r2SCAN+rVV10 gives ZnEt2 adsorbed on Si0.5Ge0.5(100)-(2×1), with one H on each dimer atom (adsorbed without dissociation, 0.82/nm²) (remark: not checked against measurements; one random arrangement of the alloy; at best metastable, as a reacted form is lower in r2SCAN+rVV10) an E<sub>ad</sub> (negative values indicate attraction to the surface) of -0.55 eV.
PBE0-D3(BJ)//ωB97X-D3(BJ) gives the gas-phase dissociative electron attachment e⁻ + Hmmp → (CH3)2COH⁻ + CH2OMe (parent molecule: 1-methoxy-2-methyl-2-propanol) (remark: not checked against measurements) a 0 K thermochemical limit for the reaction of 3.52 eV.
HSE06 on r2SCAN geometries predicts that an In atom (neighbours O at 2.08, 2.15, 2.17, 2.35 and 2.46 Å; nearest metal Ga at 2.96 Å; 2.09 Å from the defect) with the most spin in its sphere at an O vacancy (charge +1; the missing O was bonded to 2 In, 1 Ga and 1 Zn; nearest metals Ga at 2.1 Å, In at 2.1 Å, Zn at 2.6 Å, In at 2.6 Å and Zn at 3.5 Å) in a-InGaZnO<sub>4</sub> at a low density of 4.75 g/cm³ (remark: not checked against measurements; a learned potential made the glass; this method's Ga and In couplings were 30 to 70% too small in two measured radicals; the isotropic part lacks core polarization; this form is never the stable one in HSE06) has an A<sub>iso</sub>(¹¹⁵In) of 2232 MHz, a smallest-magnitude principal value of the ¹¹⁵In hyperfine tensor of 2183 MHz, a principal ¹¹⁵In hyperfine coupling constant of intermediate magnitude of 2186 MHz and a principal ¹¹⁵In hyperfine coupling constant of greatest magnitude of 2327 MHz.
LDA gives Sc-substituted polar orthorhombic Hf<sub>0.5</sub>Zr<sub>0.5</sub>O<sub>2</sub> with Sc on 6.25% of cation sites and 1.56% of the O sites vacant to compensate it ((001) film with ε<sub>xx</sub> = ε<sub>yy</sub> = -2% in the film plane, one Hf<sub>15</sub>Zr<sub>15</sub>Sc<sub>2</sub>O<sub>63</sub> SQS supercell, all polar units switched together via the tetragonal phase) (remark: not checked against measurements) a switching barrier E<sub>b</sub> of 39.1 meV per formula unit, a total energy change on polarization reversal with the dopant configuration frozen of 6.2 meV per formula unit and a spontaneous polarisation along c, taken as half the switched charge of 57.4 μC/cm2.